Computed values

Within r²SCAN+rVV10, La5As4S (space group I4/mmm) is found to have an elastic constant (C11) of 131 GPa, an elastic constant (C12) of 67.3 GPa, an elastic constant (C13) of 25.1 GPa, an elastic constant (C33) of 175 GPa, an elastic constant (C44) of 31.2 GPa and an elastic constant (C66) of 75.2 GPa.